First-principles data

Crystal  Space group  System  Method  Result
Rb5NaO2Te  P4/mmm, tetragonal  -  hybrid DFT (HSE06)  calculated widest gap near the Fermi level 1.622 eV; calculated gap between filled and empty levels 1.622 eV
rutile-type SiO2  -  Pb dopant on a Si site, 1/16 substitution  SevenNet-l3i5 (machine-learned potential)  substitution energy 8.67 eV
ZrGe(010) surface  Cmcm, orthorhombic  thickness t = 15.1 Å  DFT (r2SCAN)  work function 3.40 eV
SmRh2Ge2  I4/mmm, tetragonal  -  DFT (PBEsol)  net magnetic moment 1.17 μB/atom